Computed values

- Ta substituting for Li at a (11$\bar{2}$0)-oriented 180° domain wall in R3c LiTaO$_{3}$, the Y wall, charge +4, defect at (0.25, 0.25, 0.25) of the non-polar parent's rhombohedral cell, one defect per 81 Å² of wall: HSE06 on r2SCAN+rVV10 geometries (remark: not checked against measurements) ΔE‡ for motion of the undefected domain wall, same area of wall 0.099 eV
- H interstitial near the nitrided SiO$_{2}$/4H-SiC interface on the polar faces, 3.5 Å into the amorphous SiO2 from interface 1, the Si face, (0001), of 4H-SiC against nitrided SiO2, bonded to 1 O at charge +1, bonded to 1 Si at charge -1: TASK (remark: one site in one model; its depth differs with its charge; the same calculation in HSE06 missed its lab check) +1/-1 CTL referenced to the 4H-SiC VBM 1.82 eV
- amorphous InGaZnO$_{4}$ (a-InGaZnO$_{4}$), Zn atom (neighbours O at 1.95, 1.99, 2.05 and 2.13 Å; H at 1.69 Å; nearest metal Ga at 2.89 Å; 1.69 Å from the defect) at interstitial H (charge -1; as H on metal; nearest metals Zn at 1.7 Å, In at 1.8 Å, Ga at 2.9 Å, Zn at 3.0 Å and In at 3.2 Å): DFT (r2SCAN) (remark: such values missed their lab check; a learned potential made the glass; usually not the lowest form at this charge; includes a lasting rearrangement of the glass) ⁶⁷Zn C_Q 15.8 MHz, asymmetry η$_{Q}$ of the quadrupole coupling tensor 0.48
- Mg substituting for Al at the Σ3 (112)[1-10] symmetric tilt grain boundary in CsCl-type RuAl, 4.59 solute atoms per nm²: PBEsol + Landauer transport (remark: the same calculation in r2SCAN missed its lab check on pure metals' clean boundaries; may not be converged) impurity-induced excess boundary resistance (resistance × area) 0.1 fΩ m², AR 0.722 fΩ m², mean electron reflection probability 49.7 %, ballistic Landauer conductance per unit area 0.6882 ×10¹⁵ S/m²